DFT results

r2SCAN run on Mg5Cu2Ga5 (space group C2/m) finished: wavelength (dip in reflectance) = 580 nm, reflectance (dip in reflectance) = 70 %
r2SCAN run on Ta3RuRh2 (space group P4/mmm) finished: plasma frequency = 5.94 eV, rms Fermi velocity = 4.74 ×10⁵ m/s, resistivity times mean free path = 7.26 ×10⁻¹⁶ Ω m², lowest plasma frequency = 4.85 eV, highest plasma frequency = 6.42 eV, resistivity times mean free path along best axis = 6.28 ×10⁻¹⁶ Ω m²
r2SCAN run on Ir2PtGe4 (space group C2/m) finished: states at the Fermi level = 0.26 per eV per atom
HSE06 run on CsRbIrF6 (space group P312) finished: sizes of the largest moments within atomic spheres (Ir) = 0.55 μB